DFT results

Calculations on a (11-20)-oriented surface of H6MnNaRb2 (No. 164) (slab thickness = 11.9 Å) with TASK (remark: doubtful) yield a workfunction of 1.12 eV.
With HSE06, we obtain for a neutral Te vacancy in SnZnSeTe (Cm) (36-atom cell, from the pure elements) (remark: doubtful: it includes the strain energy of another functional's geometry) a formation energy of 1.24 eV.
Calculations on a (110)-oriented surface of L21 InPt2Sc (slab thickness = 9.2 Å) with BLYP yield an electronic DOS in a window of about ±0.2 eV centered on the Fermi energy of 0.439 states/eV per atom.
Calculations on a (110)-oriented surface of ORbTl (No. 12) (slab thickness = 10.6 Å) with WC (remark: doubtful: it includes the strain energy of another functional's geometry) yield a surface energy per unit area of 0.33 J m-2.
Calculations on LaLu5Nb2O14 (No. 12) with HSE06 yield a density of 8.294 g/cc, an average nearest-neighbour interatomic distance of 2.071 Å, a lattice parameter along the a axis of 7.333 Å, a lattice parameter b of 10.44 Å, a c of 7.449 Å and a conventional-cell β of 90.04 deg.
Calculations on a neutral Zr self-interstitial in Ru12Si7Zr2 (No. 174) (supercell size: 42 atoms, reference: pure elements) with SOGGA (remark: doubtful: it includes the strain energy of another functional's geometry) yield a formation energy of 2.49 eV.
With EAM (force field), we obtain for FeTi2 (No. 139) (remark: doubtful: it relaxed to a cell whose proportions differ from the given one's by over 8%) a lowest Γ-point phonon frequency excluding acoustic modes (imaginary reported as negative) of 212.6 cm-1.
Calculations on C3Cr2Hf2 (No. 160) with SOGGA yield an electronic DOS in a window of about ±0.4 eV centered on the Fermi energy of 0.530 states/eV per atom and a largest single-site spin moment (m_max) of 0.000 μB.
With vdW-DF-cx, we obtain for a slab cut parallel to the (10-10) plane of In2Rh (slab thickness of about 13 Å) a workfunction of 4.32 eV.
With PBEsol, we obtain for an Ir substitutional on Ge in hexagonal GeMn3 (1 in every 6 substituted) an electronic DOS in a window of about ±0.4 eV centered on the Fermi energy of 1.212 states/eV per atom, a spin polarization near the Fermi level of 34.04 %, a cell spin magnetic moment of 18.83 μB and a largest single-site spin moment (m_max) of 1.547 μB.
Calculations on a (100)-oriented surface of Al2AsInSb2 (No. 44) (slab thickness = 10.8 Å) with HISS+SOC yield an IP of 5.54 eV.
With HSE06, we obtain for a (110)-oriented surface of AsBr6Fr2Na (No. 225) (slab thickness = 11.7 Å) an average nearest-neighbour interatomic distance of 2.883 Å, a separation of the film's two opposite outermost atomic planes of 11.88 Å and a min. internuclear distance of 2.445 Å.
With mBEEF, we obtain for a (100)-oriented surface of NiRh2Ta (No. 139) (slab thickness = 3.9 Å) (remark: doubtful: it includes the strain energy of another functional's geometry) a surface energy per unit area of 2.40 J m-2.
With HSE06, we obtain for a Cu substitutional on Mn in GeMnNa2O4 (No. 7) (1 in every 4 substituted) (remark: doubtful: the cell isn't fully relaxed) a theoretical widest DOS gap near the Fermi level EF of 2.356 eV, a theoretical E_LUMO − E_HOMO of 2.356 eV, a cell spin magnetic moment of 16 μB and a largest single-site spin moment (m_max) of 4.253 μB.
With HISS, we obtain for a (001)-oriented surface of IrRu5Ti6 (No. 71) (slab thickness = 12.9 Å) a theoretical bandgap of 0.00 eV.
With PET-OMat-S (machine-learned potential), we obtain for a (001)-oriented surface of HgPb2S3 (No. 12) (slab thickness = 12.0 Å) a surface energy per unit area of 0.11 J m-2.
With r²SCAN+rVV10, we obtain for the (100) surface of CaMnF6 (C2/m) (3.9 Å film) (remark: doubtful: the result may have an error that comes from the set-up or the analysis) a largest single-site spin moment (m_max) of 2.519 μB.
Calculations on a Pb substitutional on As (site 2 of 2) in As3Cs2 (No. 69) (1 in every 18 substituted) with HSE06 yield a theoretical widest DOS gap near the Fermi level EF of 0.412 eV, a theoretical E_LUMO − E_HOMO of 0.412 eV, a cell spin magnetic moment of 1 μB and a largest single-site spin moment (m_max) of 0.150 μB.
Calculations on neutral antisite Sb on the Pt sublattice (next to 11 Pt and 1 Sb) in Pt8Sb (No. 139) (supercell of 27 atoms, under antimony-rich conditions) with MS1 (remark: doubtful: it includes the strain energy of another functional's geometry) yield a formation energy of -0.60 eV.
Calculations on neutral antisite Os on the Ge sublattice (next to 6 Os and 3 Sc) in GeOsSc (No. 189) (supercell size: 27 atoms, reference: pure elements) with MACE-MPA-0 (machine-learned potential) yield a formation energy of 1.94 eV.
Calculations on AlGa2InP2Sb2 (No. 1) with r2SCAN yield a vL (polycrystal) of 4.960 km s⁻¹, a polycrystalline transverse sound velocity of 2.852 km s⁻¹ and a Debye temperature from elastic constants of 320.0 K.
Calculations on a Ru substitutional on Mo in MAX-phase CGaMo2 (1 in every 16 substituted) with optB88-vdW (remark: doubtful: it includes the strain energy of another functional's geometry) yield a substitutional energy of 0.81 eV.
Calculations on a slab cut parallel to the (10-10) plane of Co3GeHf2 (thickness: approx. 9 Å, indexing: ordered cell) with HSE06 yield an electronic DOS in a window of about ±0.2 eV centered on the Fermi energy of 0.577 states/eV per atom.
Calculations on Fe3W (No. 221) with r2SCAN (remark: doubtful) yield an atomic volume of 12.0 Å^3/atom.